* Ga2ZnIr3 [P-3m1, trigonal], hydrogen interstitial: r²SCAN Eb of one added H atom -0.99 eV, relaxation volume of one H interstitial 4.2 Å3, net cell magnetic moment change ΔM for one added H atom 0.00 μ_B
* InLi3Sb2 [I-42d, tetragonal], (102) facet: r2SCAN+rVV10 specific surface energy 0.58 J/m2
* Ba3HfO5 [I-42m]: r²SCAN theoretical density 6.66 g/cc, cohesive energy (E_coh) 6.15 eV/atom
* C15b SnCu4Mg: r²SCAN theoretical density 7.73 g/cc, energy relative to the most stable decomposition products -23 meV per atom, cohesive energy (E_coh) 3.54 eV/atom, DOS at the Fermi level 0.14 per eV per atom
* PtBa3O4 [I4/mmm, tetragonal], (001) facet: r²SCAN specific surface energy 0.76 J/m2
* Ag4NiTi4 [I4/mmm, tetragonal]: r²SCAN (remark: the magnetic order is undecided) magnetization M 0.00 μ_B/atom
* SnPbO3 [R-3, rhombohedral]: r²SCAN theoretical density 7.13 g/cc, energy relative to the most stable decomposition products 20 meV per atom, cohesive energy (E_coh) 4.54 eV/atom; vs lab value: SnPbO3 (phase not stated): density 8.1 g/cm³
* AlHf3 [Pm-3m, cubic], (111) facet: r²SCAN WF 4.24 eV